DFT results

r2SCAN gives Y$_4$Au$_3$Cd (P4/mmm) a ρ of 9.235 g/cm^3, an average distance from each atom to its closest neighbor of 3.098 Å, a cell length a of 3.615 Å, a lattice constant c of 14.57 Å and a mean distance between the cadmium site and the 8 closest atoms of 3.242 Å.
r2SCAN predicts that double perovskite Ca$_2$LaTaO$_6$ has a ρ of 5.904 g/cm^3, an average distance from each atom to its closest neighbor of 2.095 Å, a cell length a of 5.648 Å, a cell length b of 5.993 Å, a lattice constant c of 9.953 Å and a ∠(a, c) of the conventional cell of 124.1 deg.
r2SCAN gives HfRuNiZn (Pmmm) a ρ of 11.74 g/cm^3, an average distance from each atom to its closest neighbor of 2.647 Å, a cell length a of 3.387 Å, a cell length b of 4.070 Å, a lattice constant c of 4.142 Å and a mean distance between the hafnium site and the 14 closest atoms of 2.834 Å.
r2SCAN gives ordered PbMgS$_{0.5}$TeSe$_{0.5}$ (Amm2) a ρ of 5.834 g/cm^3, an average distance from each atom to its closest neighbor of 2.690 Å, a cell length a of 4.213 Å, a cell length b of 11.58 Å, a lattice constant c of 9.673 Å and a mean distance between the lead site and the 4 closest atoms of 3.074 Å.
r2SCAN predicts that WRu$_2$Ni (I4/mmm) has a ρ of 13.76 g/cm^3, an average distance from each atom to its closest neighbor of 2.639 Å, a cell length a of 3.864 Å, a lattice constant c of 7.189 Å and a mean distance between the ruthenium site and the 12 closest atoms of 2.670 Å.
r2SCAN gives Sc$_4$Pd$_4$Ag$_3$Au (Imm2) a ρ of 8.840 g/cm^3, an average distance from each atom to its closest neighbor of 2.795 Å, a cell length a of 4.876 Å, a cell length b of 9.759 Å, a lattice constant c of 8.890 Å and an average distance between Ag and its 10 nearest neighbours of 2.893 Å.
r2SCAN gives CuPt-ordered Ga2AsP (R3m) a ρ of 4.745 g/cm^3, an average distance from each atom to its closest neighbor of 2.384 Å, a cell length a of 3.930 Å, a lattice constant c of 19.26 Å and a mean distance between the phosphorus site and the 4 closest atoms of 2.384 Å.
r2SCAN gives TaMo2Cu6Al3 (Cmmm) a ρ of 8.696 g/cm^3, an average distance from each atom to its closest neighbor of 2.551 Å, a cell length a of 3.947 Å, a cell length b of 11.83 Å, a lattice constant c of 6.829 Å and an average distance between Ta and its 12 nearest neighbours of 2.751 Å.